Computed values

Q: What does r²SCAN+rVV10 give for the etch step (*O)SiF3 + MeOH(g) → *OH + SiF3(OCH3)(g) (MeOH breaking the last Si-O back bond; once the site has reacted with 2 HF) on a-SiO$_2$ (4.1 OH/nm²) (four-coordinate Si site, Si-F = 1.56/1.57/1.57 Å and Si-O = 1.60 Å in the initial state, 1.60 Å bond dissociates, 1.45 nm² periodic cell) (remark: one patch of a glass that a learned potential made; one site of one small amorphous model; the surface is metastable, as it has a lower form)?
A: The r(O–H) (newly formed bond, product) is 0.98 angstrom.